TaTiRe$_2$ in P2/m, #10, -0.5% biaxial strain parallel to (001) by DFT-PBE => longest Ti–X distance (X = first-shell neighbor) 2.789 angstrom, ε$_⊥$ (normal to the (001) plane) 0.525 %
Bi$_2$TiFeO$_6$ in Amm2, #38, -3% biaxial strain parallel to (001) by DFT-PBE => longest Ti–X distance (X = first-shell neighbor) 1.881 angstrom, ε$_⊥$ (normal to the (001) plane) 4.750 %
ordered Zr$_{0.25}$Ti$_{0.75}$N in C2/m, #12, +3% biaxial strain parallel to (010) by DFT-PBE => longest Ti–X distance (X = first-shell neighbor) 2.358 angstrom, ε$_⊥$ (normal to the (010) plane) -1.804 %
WTi3O8 in C2/m, +0.75% biaxial strain in the (010) plane by DFT-PBE => longest Ti–X distance (X = first-shell neighbor) 2.044 angstrom, ε$_⊥$ (normal to the (010) plane) -0.516 %
HfZr2TiO8 in Pm, -3% biaxial strain in the (001) plane by DFT-PBEsol => longest Ti–X distance (X = first-shell neighbor) 1.989 angstrom, ε$_⊥$ (normal to the (001) plane) 3.744 %
HfZrTiN3 in Imm2, +0.8% biaxial strain in the (001) plane by DFT-PBE => longest Ti–X distance (X = first-shell neighbor) 2.259 angstrom, ε$_⊥$ (normal to the (001) plane) -0.552 %
ZrTiSiGe in Pm, -1.6% uniaxial strain along [010] by DFT-PBEsol => longest Ti–X distance (X = first-shell neighbor) 2.921 angstrom, average strain perpendicular to the loading direction 0.511 %
NbWTi2O8 in Cm, +1% biaxial strain in the (001) plane by DFT-r2SCAN => longest Ti–X distance (X = first-shell neighbor) 2.198 angstrom, ε$_⊥$ (normal to the (001) plane) -0.527 %
Ba$_3$Ti$_2$ZrO$_9$ in Cmmm, #65, -1.6% biaxial strain parallel to (001) by DFT-r2SCAN => longest Ti–X distance (X = first-shell neighbor) 2.067 angstrom, ε$_⊥$ (normal to the (001) plane) 1.083 %
La$_2$TiO$_5$ in Pnma, #62, -1% biaxial strain parallel to (010) by DFT-r2SCAN => longest Ti–X distance (X = first-shell neighbor) 2.033 angstrom, ε$_⊥$ (normal to the (010) plane) 0.874 %
BaTiO3 in Amm2 by DFT (LDA) => longest Ti–X distance (X = first-shell neighbor) 2.084 angstrom
orthorhombic perovskite calcium titanate, +2% biaxial strain parallel to (001) by DFT-r2SCAN => longest Ti–X distance (X = first-shell neighbor) 1.988 angstrom, ε$_⊥$ (normal to the (001) plane) -1.534 %
ordered Hf$_{0.5}$Ti$_{0.5}$Si in Pmc2$_1$, #26, +2% biaxial strain parallel to (001) by DFT-PBE => longest Ti–X distance (X = first-shell neighbor) 2.806 angstrom, ε$_⊥$ (normal to the (001) plane) -1.659 %
Ti$_2$NbN$_3$ in C2/m, #12, -2% biaxial strain parallel to (001) by DFT-PBEsol => longest Ti–X distance (X = first-shell neighbor) 2.126 angstrom, ε$_⊥$ (normal to the (001) plane) 1.818 %
Ti2NbVO8 in Cm, -1% biaxial strain in the (001) plane by DFT-PBEsol => longest Ti–X distance (X = first-shell neighbor) 2.164 angstrom, ε$_⊥$ (normal to the (001) plane) 0.832 %
HfWTi2O8 in Pmm2, +1.5% biaxial strain in the (001) plane by DFT-PBEsol => longest Ti–X distance (X = first-shell neighbor) 2.052 angstrom, ε$_⊥$ (normal to the (001) plane) -2.533 %